Computed values

compound & method & remark & barrier to pass through the sheet from where it lands [eV] \\
\hline
one Ca atom on free-standing monolayer h-BN with a four-atom hole (one N and its three neighbours) whose 6 rim atoms are replaced by O & r2SCAN+rVV10 & not checked against measurements; the atom falls into the opening, which then holds it; leaving the opening costs more & 0.00 \\
isolated Ru atom on suspended defect-free graphene, strained 6% biaxially in tension & r2SCAN+rVV10 & not checked against measurements & 3.36 \\